First-principles data

According to r2SCAN meta-GGA, Nb2CoAl3 intermetallic in P4/mmm has a G-modulus of 94 GPa and a modulus of elasticity in tension of 235 GPa.

According to r2SCAN meta-GGA, Sc2Mn3Co in C2/m has a G-modulus of 61 GPa and a modulus of elasticity in tension of 148 GPa.

At the r2SCAN meta-GGA level, Cs2TiO3 in Cmcm shows a G-modulus of 23 GPa and a modulus of elasticity in tension of 61 GPa.

At the r2SCAN+rVV10 level, brannerite CeTi2O6 shows a G-modulus of 65 GPa and a modulus of elasticity in tension of 172 GPa.

At the r2SCAN meta-GGA level, Ti4WGe3 (titanium tungsten germanide) in I4/mcm shows a G-modulus of 87 GPa and a modulus of elasticity in tension of 222 GPa.

According to r2SCAN meta-GGA, WRe4C3 (tungsten rhenium carbide) in P6_3/mmc has a G-modulus of 280 GPa and a modulus of elasticity in tension of 685 GPa.

According to r2SCAN meta-GGA, NiB4 (nickel boride) in R-3m has a G-modulus of 172 GPa and a modulus of elasticity in tension of 422 GPa.

According to r2SCAN+rVV10, BiAsO4 in P21/m has a G-modulus of 31 GPa and a modulus of elasticity in tension of 79 GPa.

At the r2SCAN+rVV10 level, Co20TaSe42 (cobalt tantalum selenide) in R-3 shows a G-modulus of 24 GPa and a modulus of elasticity in tension of 63 GPa.

At the r2SCAN+rVV10 level, Cs2HgSnTe4 in I-42m shows a G-modulus of 10 GPa and a modulus of elasticity in tension of 26 GPa.

At the r2SCAN meta-GGA level, LiCuMgSe2 (lithium copper magnesium selenide) in P3m1 shows a G-modulus of 32 GPa and a modulus of elasticity in tension of 82 GPa.

At the r2SCAN+rVV10 level, Rb2BeSiTe2Se2 in C2/c shows a G-modulus of 7 GPa and a modulus of elasticity in tension of 19 GPa.